At the DFT-r2SCAN level, TiV5C6 (C2/m) shows a shear modulus of 221 GPa, a Young's modulus of 535 GPa, a Poisson ratio of 0.21, a density of 5.71 g/cm³, a hydrostatic bulk modulus of 311 GPa and a universal anisotropy index of 0.05.
According to DFT-r2SCAN, AgPtO3 (Fd-3m) has a magnetic moment of 0.2 μB per atom.
At the DFT-HSE06 level, KCrF6 (R-3, #148) shows a computed band gap of 2.8 eV.
According to DFT-r2SCAN, PtAuSn2 (P-3m1, #164) has a computed band gap of 0.0 eV.
According to DFT-r2SCAN, Ca2AlOsO6 (P21/c) has a distance to the next valence band of its spin of 0.30 eV.
According to r2SCAN+rVV10, Ba2RhAuN (P4/mmm, #123) has a mean Bader charge (Ba) of 1.28 e, a mean Bader charge (Rh) of -0.24 e, a mean Bader charge (Au) of -1.03 e and a mean Bader charge (N) of -1.29 e.
According to r2SCAN+rVV10, tribromofluoromethane (Pnma, #62) has a distance to the next valence band of 0.00 eV.
According to r2SCAN+rVV10, AgSbH2F8 (P-1) has a field gradient Vzz (Ag) of 5.15 ×10²¹ V/m², a field gradient's asymmetry (Ag) of 0.95, a field gradient Vzz (Sb) of -7.89 ×10²¹ V/m², a field gradient's asymmetry (Sb) of 0.96, a quadrupole coupling size (Sb) of 104 MHz and a highest NQR line (Sb) of 27.6 MHz.